Calculated properties

## hexagonal La2O3 [No. 164], nickel replacing lanthanum, charge 0, spin 3/2, about C3v symmetry, nucleus: Ni with 4 O at 1.86 to 1.94 Å, part of the defect and with the most spin
r²SCAN on HSE06 geometries results
net spin on the atom (in its Voronoi cell): 1.960 electrons

## protolytic elimination of HCl from PtCl2(CO)2 + CH3CH2OH to form Pt(CH3CH2O)Cl(CO)2 in the gas phase
ωB97M-V//ωB97X-D3(BJ) results
remark: this method missed its lab check on activation energies
activation enthalpy at 298 K (from separated reactants, singlet path): 82.4 kJ/mol

## Sn-doped GaN (P63mc, 1.39% of N sites substituted, 6.1×10²⁰ cm⁻³), periodic charge-neutral doping, pristine r2SCAN lattice constants, SOC not included
r²SCAN results
remark: not checked against measurements
dopant scattering potential for holes (rms matrix element times cell volume, between states 0.40 Å⁻¹ apart and 0.08 eV from the band edge): 67 eV Å³

## an O vacancy near the interface of HfO2 on Si(001), 6.5 Å into the amorphous HfO2 from interface 1, the upper (001) face of Si against HfO2, total charge +1, reaction: H in the O vacancy → the vacancy + H on a nearby anion
HISS results
remark: one path at one site in one model; not checked against measurements
forward barrier: 2.61 eV
reverse barrier: 0.21 eV
reaction energy (final less initial state): 2.40 eV

## Nb [Im-3m], Os on Nb's site
r²SCAN results
Bader charge of Os: -1.87 e
magnetic moment of Os: 0 μB
relaxation volume: -5.3 Å³
shortest Os-Nb distance: 2.80 Å

## gaseous ZnEt(OSiMe3), name: ethyl(trimethylsiloxo)zinc
binary-encounter-Bethe (BEB) theory on G0W0 levels//ωB97X-D3(BJ) results
remark: this method missed its lab check
peak total electron-impact ionization cross section: 23.4 Å²

## adsorbed IrF3 on Ir(100)
RPBE//rev-vdW-DF2 results
remark: the same calculation in rev-vdW-DF2 missed its lab check
adsorption energy (negative if bound): -3.32 eV
formation energy (against Ir(s), HF(g) and H2(g)): 1.60 eV

## Mo_Ru substitutional defect at the coincidence-site interface of RuAl(110) and Ta-terminated WC-structured TaN(0001), most compressed Ru site, solute density 1/1.51 nm⁻², coincidence cell 6:10, twist 24.7°, ε(TaN) = 1.6%, -0.5%
r²SCAN results
remark: not checked against measurements; an idealized interface, with no sites tried inside the TaN
segregation energy from a substitutional site in bulk RuAl (negative if bound): 0.33 eV